DFT results

r²SCAN gives ScTaNb2Mn2 (space group No. 44) an electronic DOS in a window of about ±0.2 eV centered on the Fermi energy of 0.648 states/eV per atom.
PBE predicts that PtNiTe2 (space group No. 160) ((0001) plane strained biaxially by -0.5%) has an electronic DOS in a window of about ±0.2 eV centered on the Fermi energy of 0.517 states/eV per atom and a mean Fermi velocity ⟨vF⟩ of 6.996 10⁵ m/s.
AM05 gives InAuO (space group No. 123) an electronic DOS in a window of about ±0.2 eV centered on the Fermi energy of 0.319 states/eV per atom and a mean Fermi velocity ⟨vF⟩ of 5.657 10⁵ m/s.
SCAN predicts that perovskite strontium cobaltite ((001) plane strained biaxially by -0.8%) has an electronic DOS in a window of about ±0.2 eV centered on the Fermi energy of 0.626 states/eV per atom, a degree of spin polarisation around EF of -69.14 % and a maximum atom-resolved spin moment of 2.186 Bohr magnetons. When unstrained SrCoO3 (cubic perovskite, Pm-3m) is measured, the ordered moment is 2.1 μB (polycrystal, for Co, electrochemical synthesis).
r²SCAN predicts that NiPdSi2 (space group P21) (+4.5% biaxial strain in the (100) plane, other dimensions held) has an electronic DOS in a window of about ±0.2 eV centered on the Fermi energy of 0.265 states/eV per atom, an energy relative to the unstrained structure of 43.29 meV/atom and a direction-averaged in-plane stress σip (positive for tension) of 9.428 GPa.
r²SCAN predicts that W2CuAl5 (space group P4/mmm) has an electronic DOS in a window of about ±0.2 eV centered on the Fermi energy of 0.092 states/eV per atom.
PBE predicts that AgIn2 (space group R3m) (at 1.5 GPa) has an electronic DOS in a window of about ±0.2 eV centered on the Fermi energy of 0.389 states/eV per atom.
PBEsol predicts that Pt3Zn3TlSn (space group No. 38) has an electronic DOS in a window of about ±0.2 eV centered on the Fermi energy of 0.283 states/eV per atom.
PBEsol gives NaCl-type hafnium carbide an electronic DOS in a window of about ±0.2 eV centered on the Fermi energy of 0.144 states/eV per atom, a GH of 192.2 GPa, a polycrystalline Young's modulus (Hill) of 461.1 GPa, an elastic constant C11 of 556.0 GPa, an elastic constant C12 of 105.4 GPa and an elastic constant C44 of 172.8 GPa. Experiment gives HfC (Fm-3m) a shear modulus of 179 GPa (ceramic, 298 K, self-bonded sintered compact), a Young's modulus of 424.4 GPa (ceramic, 298 K, sample density 11.94 g/cm3), a C11 of 500 GPa (B1 NaCl, 298 K), a C12 of 114 GPa (B1 NaCl, 298 K) and a C44 of 180 GPa (B1 NaCl, 298 K).
PBEsol predicts that SrPd2As2 (space group P4/nmm) has an electronic DOS in a window of about ±0.2 eV centered on the Fermi energy of 0.495 states/eV per atom.
PBEsol predicts that TiNbAlC (space group No. 164) (uniaxial [1-100] strain of +1.2%) (remark: doubtful: the k-mesh, or the interpolation on it, may be too coarse) has an electronic DOS in a window of about ±0.2 eV centered on the Fermi energy of 0.307 states/eV per atom.
RPBE predicts that CoCuSbP (space group No. 156) ((11-20) plane strained biaxially by +1%) has an electronic DOS in a window of about ±0.2 eV centered on the Fermi energy of 0.553 states/eV per atom, a mean Fermi velocity ⟨vF⟩ of 4.818 10⁵ m/s, an energy relative to the unstrained structure of 1.275 meV/atom and a direction-averaged in-plane stress σip (positive for tension) of 1.226 GPa.
LDA gives SiSb (space group No. 187) an electronic DOS in a window of about ±0.2 eV centered on the Fermi energy of 0.558 states/eV per atom.
PBE gives MgTiCo6C2 (space group No. 123) (remark: doubtful: the average over energy may be far from the value at the Fermi level itself, and can even change the other way) an electronic DOS in a window of about ±0.2 eV centered on the Fermi energy of 0.443 states/eV per atom.
PBE predicts that WReO6 (space group No. 123) has an electronic DOS in a window of about ±0.2 eV centered on the Fermi energy of 0.177 states/eV per atom.
RPBE predicts that PbSi3C2Ge2 (space group No. 8) ((001) plane strained biaxially by +0.5%) has an electronic DOS in a window of about ±0.2 eV centered on the Fermi energy of 0.247 states/eV per atom.
PBEsol gives Hf2ZrTiN4 (space group No. 65) (at p = 4 GPa) an electronic DOS in a window of about ±0.2 eV centered on the Fermi energy of 0.343 states/eV per atom.
LDA predicts that CuZr (space group No. 221) has an electronic DOS in a window of about ±0.2 eV centered on the Fermi energy of 1.310 states/eV per atom and a mean Fermi velocity ⟨vF⟩ of 3.136 10⁵ m/s.
PBE predicts that HfRuSe4 (space group No. 123) has an electronic DOS in a window of about ±0.2 eV centered on the Fermi energy of 0.347 states/eV per atom.
LDA predicts that LiCaAlP2 (space group No. 47) ((001) plane strained biaxially by -1.5%) (remark: doubtful: it relaxed to a cell whose proportions differ from the given one's by over 8%) has an electronic DOS in a window of about ±0.2 eV centered on the Fermi energy of 0.469 states/eV per atom, an energy relative to the unstrained structure of 4.083 meV/atom and a direction-averaged in-plane stress σip (positive for tension) of -1.137 GPa.
r2SCAN+D3(BJ) predicts that Ba2PbSnO6 (space group No. 123) (uniaxial [110] strain of +0.5%) (remark: doubtful: the average over energy may be far from the value at the Fermi level itself, and can even change the other way) has an electronic DOS in a window of about ±0.2 eV centered on the Fermi energy of 0.187 states/eV per atom.
PBEsol predicts that CoPt3Ni2 (space group No. 12) (under biaxial strain of +1.5% in the (001) plane, other dimensions fixed) has an electronic DOS in a window of about ±0.2 eV centered on the Fermi energy of 1.279 states/eV per atom, a degree of spin polarisation around EF of -65.53 %, a maximum atom-resolved spin moment of 1.955 Bohr magnetons, an energy relative to the unstrained structure of 9.866 meV/atom and a direction-averaged in-plane stress σip (positive for tension) of 7.839 GPa.
LDA predicts that NaTiSSe (space group No. 25) (under biaxial strain of +3% in the (001) plane, other dimensions fixed) has an electronic DOS in a window of about ±0.2 eV centered on the Fermi energy of 0.753 states/eV per atom, a degree of spin polarisation around EF of 66.35 %, a maximum atom-resolved spin moment of 0.782 Bohr magnetons, an energy relative to the unstrained structure of 8.610 meV/atom and a direction-averaged in-plane stress σip (positive for tension) of 2.094 GPa.
GFN1-xTB (tight binding) predicts that ordered Ge0.2Si0.8C (space group No. 160) (at p = 10 GPa) has an electronic DOS in a window of about ±0.2 eV centered on the Fermi energy of 0.150 states/eV per atom.